{"formula": "H-covered Si(001)-2×1, strained by +1.5% in its plane", "case": "neutral Sb atom on Si's site, 2.44 nm² cell", "xc": "RPBE//r²SCAN+rVV10", "remark": "r2SCAN+rVV10 missed its lab check; a state is metallic, and so sensitive to the k-mesh", "segregation energy from the ninth atomic layer to the top atomic layer (negative if favourable) [eV]": 0.26, "energy to move the atom from the ninth to the second atomic layer, negative if favourable [eV]": -0.11, "E(layer 3, between dimer rows) − E(layer 9), negative if favorable [eV]": -0.12, "segregation energy from the ninth atomic layer to the third atomic layer (under a dimer row), negative if favorable [eV]": 0.06, "segregation energy L9 → L4 (between dimer rows), negative if segregation is favoured [eV]": -0.08, "E_seg from layer 9 to layer 4 under a dimer row, negative if favourable [eV]": 0.09}
{"formula": "clean Si(001)-(2×1) surface, εxx = εyy = +3.0%", "case": "neutral Bi atom on Si's site, 2.51 nm² surface cell", "xc": "RPBE//r²SCAN+rVV10", "remark": "r2SCAN+rVV10 missed its lab check; a bare dimer is flat rather than buckled in some state; a structure isn't fully relaxed; on this stretched face a flat dimer may be lower; the reference has a trapped carrier, so it depends on that one's depth", "E_seg(9→1), top layer, negative = favourable [eV]": -1.95}